## beta-BaCu2S2, +5.4% shear strain between [001] and [100]
MACE-MPA-0 (machine-learned potential) results
lowest zone-center optical phonon frequency (negative if imaginary): 45.36 cm-1

## monoclinic scandium bismuth oxide ScBiO3 (Cc, No. 9), -0.75% uniaxial strain along [001]
DFT-PBEsol results
electron effective mass: 0.50 m_0

## triclinic WSn2S4Se2 (P1, No. 1), P1 order
rVV10 results
cell volume per atom: 23.7 Å³/atom

## orthorhombic barium strontium hafnium sulfide BaSrHfS4 (Cmmm, No. 65), +1% biaxial strain in the (001) plane
DFT-HSE06 results
remark: doubtful
hole effective mass mh* harmonically averaged over directions: 0.841 m_0

## monoclinic C22H14N2 (P21/c, No. 14)
HSE06+D3(BJ) results
remark: without LO-TO splitting
highest phonon wavenumber at q = 0 (without LO–TO splitting): 3618 cm-1

## tetragonal uranium cobalt germanide UCo2Ge2 (I4/mmm, No. 139)
rVV10 results
density of states within about 0.2 eV of the Fermi energy: 1.072 states/eV per atom
spin polarization near EF: 54.01 %
largest local magnetic moment (spin contribution): 1.841 μ_B

## cubic lithium gallium nitride Li3GaN2 (Ia-3, No. 206)
DD-RSH-CAM+SOC results
calculated minimum direct band gap: 4.512 eV
measured: band gap = 4.15 eV (cubic)

## monoclinic barium strontium tin selenide BaSrSn2Se4 (P2/m, No. 10)
PET-MAD-S 1.6 (machine-learned potential) results
remark: without LO-TO splitting
highest phonon wavenumber at q = 0 (without LO–TO splitting): 148 cm-1